[r2SCAN+rVV10] Ca2LaScSe4 (space group P2/m): 46 component of the elastic stiffness tensor in Voigt notation = 20.8 GPa
[DFT (r2SCAN)] Pd3Au2Al2 (space group C2/m): 11 component of the elastic stiffness tensor in Voigt notation = 173 GPa, 12 component of the elastic stiffness tensor in Voigt notation = 139 GPa, 13 component of the elastic stiffness tensor in Voigt notation = 108 GPa, 22 component of the elastic stiffness tensor in Voigt notation = 200 GPa, 23 component of the elastic stiffness tensor in Voigt notation = 128 GPa, 33 component of the elastic stiffness tensor in Voigt notation = 199 GPa
[DFT (r2SCAN)] Al8Ni2Ca (space group Pbam): 44 component of the elastic stiffness tensor in Voigt notation = 70.1 GPa, 55 component of the elastic stiffness tensor in Voigt notation = 68.6 GPa, 66 component of the elastic stiffness tensor in Voigt notation = 61.0 GPa
[DFT (r2SCAN)] La4Pd5Cu2 (space group P2/m): 46 component of the elastic stiffness tensor in Voigt notation = 1.5 GPa
[DFT (r2SCAN)] Zr2Co2Ag (space group P4/mbm): 11 component of the elastic stiffness tensor in Voigt notation = 198 GPa, 12 component of the elastic stiffness tensor in Voigt notation = 92.5 GPa, 13 component of the elastic stiffness tensor in Voigt notation = 96.2 GPa, 33 component of the elastic stiffness tensor in Voigt notation = 187 GPa, 44 component of the elastic stiffness tensor in Voigt notation = 58.5 GPa, 66 component of the elastic stiffness tensor in Voigt notation = 67.9 GPa
[r2SCAN+U] MgMo2O10P2 (space group P-1): 11 component of the elastic stiffness tensor in Voigt notation = 172 GPa, 12 component of the elastic stiffness tensor in Voigt notation = 56.8 GPa, 13 component of the elastic stiffness tensor in Voigt notation = 61.5 GPa, 22 component of the elastic stiffness tensor in Voigt notation = 255 GPa, 23 component of the elastic stiffness tensor in Voigt notation = 69.6 GPa, 33 component of the elastic stiffness tensor in Voigt notation = 207 GPa
[DFT (r2SCAN)] CuAgP2O6 (space group C2/c) (remark: elastically unstable): 44 component of the elastic stiffness tensor in Voigt notation = 0.4 GPa, 55 component of the elastic stiffness tensor in Voigt notation = 31.3 GPa, 66 component of the elastic stiffness tensor in Voigt notation = 8.0 GPa, 15 component of the elastic stiffness tensor in Voigt notation = 23.8 GPa, 25 component of the elastic stiffness tensor in Voigt notation = 9.3 GPa, 35 component of the elastic stiffness tensor in Voigt notation = 31.3 GPa
[DFT (r2SCAN)] In2Cu2PdCoZr2 (space group P-4m2): 11 component of the elastic stiffness tensor in Voigt notation = 226 GPa, 12 component of the elastic stiffness tensor in Voigt notation = 62.7 GPa, 13 component of the elastic stiffness tensor in Voigt notation = 116 GPa, 33 component of the elastic stiffness tensor in Voigt notation = 177 GPa, 44 component of the elastic stiffness tensor in Voigt notation = 81.2 GPa, 66 component of the elastic stiffness tensor in Voigt notation = 34.4 GPa
[DFT (r2SCAN)] CuCoSc2C (space group P4/mmm): 11 component of the elastic stiffness tensor in Voigt notation = 269 GPa, 12 component of the elastic stiffness tensor in Voigt notation = 38.6 GPa, 13 component of the elastic stiffness tensor in Voigt notation = 44.9 GPa, 33 component of the elastic stiffness tensor in Voigt notation = 362 GPa, 44 component of the elastic stiffness tensor in Voigt notation = 49.9 GPa, 66 component of the elastic stiffness tensor in Voigt notation = 52.4 GPa
[DFT (r2SCAN)] CrZn6 (space group Fm-3m): 11 component of the elastic stiffness tensor in Voigt notation = 126 GPa, 12 component of the elastic stiffness tensor in Voigt notation = 62.6 GPa, 44 component of the elastic stiffness tensor in Voigt notation = 66.7 GPa
[DFT (r2SCAN)] CsCOF3 (space group P2_1/c): 44 component of the elastic stiffness tensor in Voigt notation = 4.7 GPa, 55 component of the elastic stiffness tensor in Voigt notation = 8.1 GPa, 66 component of the elastic stiffness tensor in Voigt notation = 2.6 GPa, 15 component of the elastic stiffness tensor in Voigt notation = 1.1 GPa, 25 component of the elastic stiffness tensor in Voigt notation = -0.8 GPa, 35 component of the elastic stiffness tensor in Voigt notation = 2.0 GPa
[DFT (r2SCAN)] olivine-type BeNa2F4: 11 component of the elastic stiffness tensor in Voigt notation = 54.2 GPa, 12 component of the elastic stiffness tensor in Voigt notation = 29.6 GPa, 13 component of the elastic stiffness tensor in Voigt notation = 31.1 GPa, 22 component of the elastic stiffness tensor in Voigt notation = 70.0 GPa, 23 component of the elastic stiffness tensor in Voigt notation = 32.0 GPa, 33 component of the elastic stiffness tensor in Voigt notation = 82.8 GPa